Computed values

Calculations on a N-site vacancy adjacent to a Ga-site vacancy in hexagonal gallium mononitride (charge -1, spin 1/2, about C1 symmetry, nucleus: Ga with 4 N at 1.92 to 1.96 Å, 1.92 Å from the atom with the most spin, the higher in isotropic coupling's size of 2 such) with PBEsol on HSE06 geometries (remark: the isotropic part lacks core polarization) yield an isotropic hyperfine parameter a(⁶⁹Ga) of -75.9 MHz and an anisotropic part (A∥ − a_iso)/2 of the ⁶⁹Ga hyperfine interaction of 0.96 MHz.

Calculations on Fe substituting for Ga in beta-gallium sesquioxide [C2/m, monoclinic] (charge 0, spin 5/2, on the Ga site with 6 O at a mean 2.00 Å, about Cs symmetry, nucleus: Ga with 4 O at 1.83 to 1.86 Å, 3.3 Å from the atom with the most spin, mean of 2 alike) with PBEsol on HSE06 geometries (remark: the isotropic part lacks core polarization) yield an isotropic hyperfine parameter a(⁶⁹Ga) of 9.08 MHz and an anisotropic part (A∥ − a_iso)/2 of the ⁶⁹Ga hyperfine interaction of 0.91 MHz.